Calculated properties

orthorhombic In₅PAs₂Sb₂ (Imm2, #44), +2.4% shear strain between [100] and [001] by r2SCAN => mean distance to the nearest neighbour 2.648 Å, shortest distance from In to its first shell of neighbours 2.573 Å, longest distance from In to its first shell of neighbours 2.828 Å
tetragonal PtZn₂Al (P4/mmm, #123) by PBEsol => volume 14.1 Å³/atom